First-principles data

Compound & System & Functional & Average Be–As bond length (4 bonds of the defect Be, 64-site supercell, single k-point) [Å] \\
\hline
ZB GaAs & nearest-neighbor As$_{Ga}$–Be$_{Ga}$ pair, defect charge -1, Cs point symmetry & HSE06 at r²SCAN's lattice & 2.292 \\